Relaxed structures from a DFT study of Zn on Ge's site at the Lomer edge dislocation in Ge (Fd-3m)

They can include metastable forms and reference structures, such as a clean host or a free molecule. Learned potentials proposed many of the starting structures, and made any amorphous part.

The defect in the dipole's cell (Ge559Zn), relaxed in r2SCAN:
560
Lattice="19.962 -20.1924 -2.0262 19.9653 20.1924 1.9898 0 0 16.0607" pbc="T T T"
Ge 20.049 -18.038 -0.019
Ge 18.17 -16.554 -0.02
Ge 22.153 -16.592 -0.022
Ge 20.499 -12.271 -0.023
Ge 24.508 -12.267 -0.026
Ge 16.599 -12.21 -0.017
Ge 12.663 -12.086 -0.013
Ge 10.647 -10.768 -0.007
Ge 14.673 -10.766 -0.014
Ge 18.572 -10.79 -0.02
Ge 22.506 -10.816 -0.027
Ge 26.573 -10.838 -0.027
Ge 8.639 -6.778 -0.005
Ge 12.638 -6.777 -0.011
Ge 16.52 -6.607 -0.017
Ge 20.404 -6.481 -0.027
Ge 24.439 -6.448 -0.04
Ge 28.566 -6.278 -0.025
Ge 32.658 -6.309 -0.039
Ge 10.639 -5.482 -0.006
Ge 6.773 -5.272 -0.004
Ge 14.508 -5.269 -0.011
Ge 18.362 -5.052 -0.02
Ge 22.35 -5.023 -0.023
Ge 34.816 -4.955 -0.028
Ge 26.392 -4.938 0.003
Ge 30.638 -4.759 0.011
Ge 9.391 -1.317 -0.007
Ge 11.883 -1.317 -0.007
Ge 5.632 -0.826 -0.002
Ge 15.643 -0.824 -0.016
Ge 1.602 -0.749 0
Ge 19.683 -0.744 -0.019
Ge 23.742 -0.683 -0.012
Ge 37.489 -0.693 -0.034
Ge 27.814 -0.583 0.047
Ge 33.38 -0.562 -0.017
Ge 19.68 -19.446 1.989
Ge 22.34 -15.157 1.985
Ge 18.362 -15.135 1.987
Ge 20.399 -13.699 1.985
Ge 24.428 -13.735 1.982
Ge 16.527 -13.582 1.99
Ge 10.64 -9.43 1.999
Ge 14.667 -9.425 1.992
Ge 18.572 -9.393 1.987
Ge 22.512 -9.362 1.98
Ge 26.58 -9.33 1.979
Ge 30.608 -9.324 1.978
Ge 8.626 -8.111 2.004
Ge 12.66 -8.108 1.998
Ge 16.598 -7.978 1.991
Ge 20.501 -7.91 1.983
Ge 24.508 -7.906 1.978
Ge 28.588 -7.806 1.977
Ge 10.638 -4.18 2
Ge 6.862 -3.91 2.003
Ge 14.412 -3.908 1.996
Ge 18.165 -3.634 1.985
Ge 22.164 -3.578 1.978
Ge 34.962 -3.485 1.976
Ge 26.35 -3.427 1.966
Ge 30.591 -3.179 1.975
Ge 8.865 -2.607 2.001
Ge 12.411 -2.606 2.001
Ge 5.187 -2.223 2.006
Ge 16.092 -2.219 1.993
Ge 20.053 -2.153 1.988
Ge 24.113 -2.128 1.982
Ge 37.152 -2.115 1.972
Zn 28.336 -1.989 1.979
Ge 32.973 -2.009 1.975
Ge 8.273 1.969 2.002
Ge 13.007 1.968 1.996
Ge 4.106 2.11 2.006
Ge 17.179 2.108 1.992
Ge 21.206 2.151 1.988
Ge 25.161 2.2 1.984
Ge 36.063 2.215 1.973
Ge 28.845 2.593 1.977
Ge 32.382 2.595 1.981
Ge 10.639 3.241 1.998
Ge 6.302 3.496 2.001
Ge 14.98 3.491 1.997
Ge 19.101 3.593 1.994
Ge 23.098 3.63 1.992
Ge 26.843 3.895 1.985
Ge 34.385 3.9 1.976
Ge 30.614 4.174 1.982
Ge 8.622 7.834 1.998
Ge 12.667 7.829 1.996
Ge 16.746 7.916 1.995
Ge 20.754 7.914 1.992
Ge 24.656 7.975 1.987
Ge 28.592 8.103 1.983
Ge 10.646 9.343 1.998
Ge 14.681 9.344 1.996
Ge 18.746 9.367 1.994
Ge 22.684 9.394 1.99
Ge 26.585 9.42 1.988
Ge 24.727 13.578 1.988
Ge 16.823 13.741 1.993
Ge 20.853 13.698 1.992
Ge 22.892 15.131 1.991
Ge 18.915 15.158 1.993
Ge 26.396 -4.931 3.947
Ge 30.639 -4.757 3.942
Ge 27.82 -0.579 3.9
Ge 20.05 -18.038 3.996
Ge 18.171 -16.553 3.994
Ge 22.154 -16.592 3.993
Ge 20.5 -12.27 3.993
Ge 24.509 -12.266 3.989
Ge 16.6 -12.21 3.997
Ge 12.663 -12.086 4.001
Ge 10.648 -10.767 4.008
Ge 14.674 -10.765 4.001
Ge 18.572 -10.789 3.995
Ge 22.506 -10.816 3.989
Ge 26.573 -10.837 3.985
Ge 8.639 -6.779 4.01
Ge 12.638 -6.777 4.005
Ge 16.521 -6.608 3.998
Ge 20.405 -6.48 3.989
Ge 24.442 -6.444 3.991
Ge 28.568 -6.276 3.979
Ge 32.658 -6.308 3.992
Ge 10.639 -5.482 4.009
Ge 6.774 -5.272 4.011
Ge 14.508 -5.269 4.005
Ge 18.363 -5.052 3.994
Ge 22.351 -5.022 3.984
Ge 34.816 -4.955 3.979
Ge 9.391 -1.317 4.008
Ge 11.884 -1.317 4.009
Ge 5.633 -0.826 4.013
Ge 15.644 -0.823 3.999
Ge 1.602 -0.748 4.014
Ge 19.686 -0.743 3.992
Ge 23.747 -0.684 3.972
Ge 37.489 -0.693 3.978
Ge 33.379 -0.562 3.968
Ge 7.861 0.553 4.01
Ge 13.417 0.552 4.004
Ge 3.758 0.692 4.014
Ge 17.527 0.69 4
Ge 21.586 0.742 3.995
Ge 25.646 0.823 4.008
Ge 35.606 0.817 3.979
Ge 29.337 1.31 4.006
Ge 31.836 1.307 3.986
Ge 10.642 4.778 4.006
Ge 6.438 4.96 4.008
Ge 14.848 4.955 4.003
Ge 18.911 5.028 4
Ge 22.891 5.051 3.995
Ge 26.743 5.262 3.987
Ge 34.481 5.266 3.982
Ge 30.614 5.48 3.985
Ge 8.593 6.314 4.006
Ge 12.693 6.309 4.004
Ge 16.822 6.449 4.003
Ge 20.854 6.486 4
Ge 24.733 6.604 3.995
Ge 28.614 6.771 3.992
Ge 32.617 6.775 3.985
Ge 14.679 10.849 4.003
Ge 18.745 10.821 4.002
Ge 22.683 10.789 3.997
Ge 26.582 10.762 3.994
Ge 24.656 12.206 3.996
Ge 16.747 12.274 4.002
Ge 20.755 12.27 3.999
Ge 12.674 12.373 4.003
Ge 23.08 16.549 3.998
Ge 19.104 16.594 4
Ge 21.206 18.035 3.997
Ge 19.68 -19.445 6.004
Ge 22.34 -15.157 6.001
Ge 18.363 -15.135 6.002
Ge 20.4 -13.698 6
Ge 24.428 -13.735 5.996
Ge 16.529 -13.581 6.006
Ge 10.64 -9.431 6.014
Ge 14.667 -9.425 6.007
Ge 18.572 -9.394 6.002
Ge 22.509 -9.366 5.998
Ge 26.58 -9.332 5.993
Ge 30.608 -9.327 5.992
Ge 8.626 -8.11 6.019
Ge 12.661 -8.108 6.014
Ge 16.599 -7.978 6.007
Ge 20.501 -7.911 5.998
Ge 24.506 -7.914 5.994
Ge 28.589 -7.807 5.98
Ge 10.638 -4.18 6.015
Ge 6.861 -3.91 6.019
Ge 14.415 -3.907 6.011
Ge 18.171 -3.634 6
Ge 22.169 -3.586 5.99
Ge 26.297 -3.479 5.97
Ge 34.94 -3.49 5.987
Ge 30.593 -3.234 5.971
Ge 8.864 -2.606 6.016
Ge 12.411 -2.606 6.016
Ge 5.185 -2.223 6.021
Ge 16.095 -2.22 6.008
Ge 20.059 -2.151 6.001
Ge 24.094 -2.099 5.986
Ge 37.14 -2.111 5.986
Ge 32.963 -1.968 5.983
Ge 28.239 -1.906 5.966
Ge 8.273 1.969 6.017
Ge 13.008 1.968 6.011
Ge 4.106 2.11 6.021
Ge 17.179 2.108 6.007
Ge 21.205 2.152 5.998
Ge 25.149 2.224 5.991
Ge 36.065 2.216 5.984
Ge 28.848 2.627 5.991
Ge 32.386 2.6 5.987
Ge 10.639 3.241 6.013
Ge 6.303 3.496 6.016
Ge 14.98 3.491 6.012
Ge 19.099 3.594 6.009
Ge 23.087 3.642 6.011
Ge 26.837 3.91 6.002
Ge 34.389 3.905 5.99
Ge 30.626 4.19 6
Ge 8.622 7.834 6.013
Ge 12.667 7.829 6.012
Ge 16.746 7.916 6.01
Ge 20.754 7.915 6.006
Ge 24.656 7.977 6
Ge 28.592 8.103 5.997
Ge 10.646 9.343 6.01
Ge 14.68 9.344 6.011
Ge 18.746 9.368 6.01
Ge 22.683 9.394 6.005
Ge 26.586 9.421 6.004
Ge 24.727 13.578 6.003
Ge 16.823 13.742 6.011
Ge 20.853 13.698 6.008
Ge 22.892 15.131 6.005
Ge 18.915 15.158 6.006
Ge 20.05 -18.038 8.011
Ge 18.172 -16.552 8.01
Ge 22.154 -16.592 8.008
Ge 20.499 -12.272 8.009
Ge 24.508 -12.267 8.004
Ge 16.6 -12.209 8.014
Ge 12.666 -12.081 8.019
Ge 10.648 -10.766 8.025
Ge 14.676 -10.763 8.018
Ge 18.573 -10.789 8.011
Ge 22.505 -10.819 8.005
Ge 26.574 -10.839 8
Ge 8.639 -6.778 8.026
Ge 12.638 -6.776 8.02
Ge 16.522 -6.607 8.013
Ge 20.406 -6.481 8.004
Ge 24.442 -6.44 7.997
Ge 28.563 -6.297 7.996
Ge 32.655 -6.305 7.997
Ge 10.639 -5.482 8.024
Ge 6.773 -5.272 8.026
Ge 14.508 -5.269 8.02
Ge 18.364 -5.052 8.01
Ge 22.35 -5.021 8.001
Ge 34.811 -4.953 7.996
Ge 26.411 -4.935 7.988
Ge 30.61 -4.761 7.987
Ge 9.391 -1.317 8.023
Ge 11.884 -1.317 8.024
Ge 5.632 -0.826 8.028
Ge 15.645 -0.824 8.014
Ge 1.601 -0.749 8.029
Ge 19.686 -0.745 8.008
Ge 23.736 -0.689 7.997
Ge 37.489 -0.693 7.993
Ge 33.384 -0.554 7.992
Ge 27.835 -0.55 8
Ge 7.861 0.552 8.025
Ge 13.417 0.552 8.019
Ge 3.757 0.692 8.028
Ge 17.527 0.69 8.015
Ge 21.579 0.748 8.009
Ge 25.614 0.835 8.005
Ge 35.612 0.824 7.994
Ge 29.363 1.328 7.997
Ge 31.857 1.32 8
Ge 10.642 4.777 8.021
Ge 6.438 4.959 8.024
Ge 14.848 4.955 8.019
Ge 18.911 5.029 8.015
Ge 22.886 5.058 8.013
Ge 26.742 5.271 8.005
Ge 34.482 5.269 7.997
Ge 30.62 5.488 8.005
Ge 8.592 6.313 8.02
Ge 12.692 6.309 8.019
Ge 16.821 6.449 8.019
Ge 20.851 6.49 8.018
Ge 24.731 6.609 8.012
Ge 28.617 6.775 8.009
Ge 32.622 6.781 8.004
Ge 14.682 10.845 8.022
Ge 18.745 10.82 8.018
Ge 22.683 10.79 8.012
Ge 26.582 10.763 8.01
Ge 24.656 12.206 8.012
Ge 16.747 12.273 8.017
Ge 20.755 12.27 8.014
Ge 12.677 12.365 8.017
Ge 23.076 16.549 8.013
Ge 19.094 16.593 8.014
Ge 21.199 18.036 8.012
Ge 19.68 -19.445 10.02
Ge 22.34 -15.158 10.016
Ge 18.362 -15.137 10.019
Ge 20.398 -13.701 10.015
Ge 24.428 -13.735 10.012
Ge 16.528 -13.581 10.022
Ge 10.64 -9.43 10.031
Ge 14.668 -9.423 10.024
Ge 18.573 -9.393 10.018
Ge 22.512 -9.362 10.01
Ge 26.578 -9.335 10.009
Ge 30.607 -9.329 10.008
Ge 8.625 -8.11 10.035
Ge 12.66 -8.107 10.029
Ge 16.599 -7.977 10.023
Ge 20.502 -7.91 10.014
Ge 24.51 -7.907 10.008
Ge 28.586 -7.813 10.008
Ge 10.638 -4.18 10.031
Ge 6.861 -3.91 10.034
Ge 14.415 -3.907 10.026
Ge 18.172 -3.635 10.016
Ge 22.166 -3.589 10.01
Ge 26.285 -3.484 10.005
Ge 34.942 -3.493 10.006
Ge 30.609 -3.239 10.007
Ge 8.864 -2.606 10.031
Ge 12.411 -2.606 10.032
Ge 5.184 -2.223 10.036
Ge 16.096 -2.22 10.023
Ge 20.058 -2.15 10.019
Ge 24.086 -2.098 10.012
Ge 37.14 -2.11 10.002
Ge 32.972 -1.964 10.005
Ge 28.251 -1.948 10.009
Ge 8.273 1.969 10.033
Ge 13.008 1.967 10.026
Ge 4.106 2.11 10.036
Ge 17.179 2.108 10.022
Ge 21.205 2.151 10.017
Ge 25.157 2.221 10.013
Ge 36.065 2.218 10.003
Ge 28.845 2.612 10.005
Ge 32.388 2.605 10.01
Ge 10.639 3.24 10.028
Ge 6.302 3.496 10.031
Ge 14.98 3.491 10.027
Ge 19.099 3.594 10.024
Ge 23.087 3.64 10.022
Ge 26.841 3.911 10.015
Ge 34.392 3.908 10.006
Ge 30.62 4.185 10.012
Ge 8.622 7.832 10.028
Ge 12.667 7.828 10.027
Ge 16.746 7.915 10.027
Ge 20.751 7.918 10.023
Ge 24.655 7.979 10.018
Ge 28.592 8.105 10.015
Ge 10.645 9.342 10.026
Ge 14.681 9.341 10.027
Ge 18.744 9.369 10.026
Ge 22.682 9.396 10.021
Ge 26.586 9.422 10.02
Ge 24.726 13.578 10.019
Ge 16.82 13.741 10.025
Ge 20.85 13.698 10.023
Ge 22.89 15.131 10.021
Ge 18.911 15.158 10.022
Ge 20.05 -18.038 12.027
Ge 18.171 -16.553 12.026
Ge 22.154 -16.592 12.023
Ge 20.498 -12.273 12.021
Ge 24.508 -12.268 12.019
Ge 16.599 -12.21 12.029
Ge 12.662 -12.086 12.035
Ge 10.647 -10.767 12.039
Ge 14.673 -10.766 12.032
Ge 18.572 -10.79 12.025
Ge 22.504 -10.82 12.016
Ge 26.574 -10.839 12.018
Ge 8.639 -6.778 12.041
Ge 12.638 -6.776 12.035
Ge 16.522 -6.606 12.029
Ge 20.406 -6.481 12.02
Ge 24.441 -6.442 12.017
Ge 28.563 -6.298 12.019
Ge 32.655 -6.305 12.017
Ge 10.639 -5.482 12.039
Ge 6.772 -5.272 12.042
Ge 14.508 -5.268 12.035
Ge 18.364 -5.052 12.026
Ge 22.35 -5.022 12.022
Ge 34.81 -4.953 12.016
Ge 26.409 -4.937 12.023
Ge 30.61 -4.762 12.026
Ge 9.391 -1.317 12.039
Ge 11.884 -1.317 12.039
Ge 5.631 -0.826 12.044
Ge 15.645 -0.824 12.03
Ge 1.601 -0.749 12.045
Ge 19.686 -0.745 12.026
Ge 23.735 -0.689 12.025
Ge 37.488 -0.693 12.011
Ge 27.835 -0.551 12.015
Ge 33.384 -0.555 12.019
Ge 7.86 0.552 12.041
Ge 13.417 0.552 12.035
Ge 3.757 0.692 12.044
Ge 17.527 0.691 12.031
Ge 21.579 0.748 12.029
Ge 25.614 0.834 12.026
Ge 35.612 0.823 12.012
Ge 29.363 1.327 12.016
Ge 31.858 1.32 12.019
Ge 10.642 4.776 12.036
Ge 6.438 4.958 12.039
Ge 14.848 4.954 12.034
Ge 18.911 5.027 12.031
Ge 22.887 5.057 12.026
Ge 26.742 5.268 12.022
Ge 34.482 5.268 12.016
Ge 30.618 5.485 12.018
Ge 8.593 6.311 12.036
Ge 12.692 6.308 12.034
Ge 16.822 6.447 12.033
Ge 20.851 6.489 12.03
Ge 24.731 6.607 12.026
Ge 28.616 6.774 12.025
Ge 32.62 6.779 12.016
Ge 14.678 10.848 12.034
Ge 18.744 10.821 12.033
Ge 22.682 10.79 12.028
Ge 26.582 10.763 12.026
Ge 24.655 12.207 12.027
Ge 16.745 12.274 12.033
Ge 20.754 12.27 12.03
Ge 12.669 12.372 12.033
Ge 23.075 16.548 12.029
Ge 19.093 16.592 12.03
Ge 21.199 18.036 12.027
Ge 19.68 -19.446 14.035
Ge 22.34 -15.158 14.031
Ge 18.362 -15.136 14.034
Ge 20.399 -13.699 14.03
Ge 24.428 -13.735 14.027
Ge 16.527 -13.582 14.037
Ge 10.64 -9.43 14.045
Ge 14.666 -9.425 14.038
Ge 18.571 -9.394 14.032
Ge 22.508 -9.368 14.021
Ge 26.579 -9.333 14.025
Ge 30.608 -9.328 14.023
Ge 8.625 -8.111 14.05
Ge 12.66 -8.108 14.043
Ge 16.597 -7.978 14.037
Ge 20.501 -7.912 14.029
Ge 24.504 -7.917 14.022
Ge 28.589 -7.809 14.035
Ge 10.637 -4.18 14.046
Ge 6.861 -3.91 14.049
Ge 14.414 -3.907 14.041
Ge 18.171 -3.634 14.031
Ge 22.168 -3.586 14.029
Ge 26.295 -3.484 14.037
Ge 34.94 -3.49 14.025
Ge 30.593 -3.236 14.043
Ge 8.864 -2.606 14.047
Ge 12.411 -2.606 14.047
Ge 16.095 -2.219 14.039
Ge 20.058 -2.151 14.036
Ge 24.093 -2.1 14.04
Ge 37.14 -2.111 14.019
Ge 32.963 -1.969 14.028
Ge 28.237 -1.912 14.049
Ge 8.273 1.969 14.048
Ge 13.007 1.968 14.042
Ge 17.178 2.108 14.038
Ge 21.203 2.152 14.036
Ge 25.149 2.222 14.035
Ge 36.064 2.216 14.022
Ge 28.847 2.619 14.023
Ge 32.388 2.598 14.035
Ge 10.639 3.24 14.044
Ge 6.302 3.495 14.047
Ge 14.979 3.491 14.042
Ge 19.098 3.594 14.04
Ge 23.086 3.641 14.034
Ge 26.839 3.907 14.031
Ge 34.389 3.904 14.023
Ge 30.624 4.186 14.026
Ge 8.622 7.831 14.043
Ge 12.667 7.828 14.041
Ge 16.747 7.914 14.039
Ge 20.754 7.914 14.038
Ge 24.656 7.976 14.034
Ge 28.591 8.103 14.031
Ge 10.645 9.341 14.043
Ge 14.682 9.341 14.04
Ge 18.746 9.366 14.04
Ge 22.683 9.393 14.035
Ge 26.585 9.421 14.035
Ge 24.726 13.579 14.034
Ge 16.82 13.741 14.041
Ge 20.85 13.698 14.038
Ge 22.889 15.131 14.036
Ge 18.911 15.158 14.038
Ge 5.185 -2.223 14.052
Ge 4.106 2.11 14.051
Ge 13.416 0.552 16.05
Ge 17.526 0.69 16.046
Ge 21.582 0.743 16.044
Ge 25.644 0.822 16.026
Ge 35.606 0.816 16.027
Ge 29.338 1.303 16.016
Ge 31.839 1.305 16.036
Ge 14.848 4.954 16.049
Ge 18.911 5.028 16.047
Ge 22.89 5.05 16.045
Ge 26.743 5.261 16.04
Ge 34.481 5.266 16.031
Ge 30.614 5.479 16.036
Ge 12.692 6.309 16.05
Ge 16.822 6.448 16.049
Ge 20.854 6.486 16.047
Ge 24.733 6.603 16.042
Ge 28.614 6.771 16.039
Ge 32.616 6.774 16.033
Ge 14.682 10.844 16.045
Ge 18.746 10.819 16.047
Ge 22.683 10.789 16.042
Ge 26.582 10.762 16.041
Ge 24.656 12.206 16.042
Ge 16.748 12.272 16.048
Ge 20.756 12.27 16.045
Ge 12.677 12.364 16.049
Ge 23.076 16.549 16.044
Ge 19.094 16.593 16.046
Ge 21.199 18.036 16.043
Ge 7.861 0.552 16.056
Ge 3.758 0.692 16.059
Ge 10.642 4.777 16.051
Ge 6.438 4.959 16.054
Ge 8.593 6.313 16.052
